Calculated properties

## subsurface N_i in Ir(111), 1.7 × 10¹⁴ N atoms/cm², most stable position in the 2.15–4.3 Å depth range
r2SCAN+rVV10 on rescaled rev-vdW-DF2 geometries results
remark: the same calculation in rev-vdW-DF2 missed its lab check on pure metals
energy change on absorbing one nitrogen atom from NH3 gas, leaving 3/2 H2 in the gas phase (negative if energy is released): 3.82 eV
relative energy (on-surface nitrogen taken as zero): 3.13 eV

## interstitial C atom beneath the θ-CuAl2(001) surface with Al termination, C: 1.4 at./nm², strongest-binding site ≤ 2.15 Å deep
r2SCAN+rVV10 on rescaled rev-vdW-DF2 geometries results
remark: the same calculation in rev-vdW-DF2 missed its lab check on pure metals
energy change on absorbing C from CH4(g) and releasing 2 H2(g) (negative if energetically favourable): 2.80 eV
relative energy (on-surface carbon taken as zero): 0.62 eV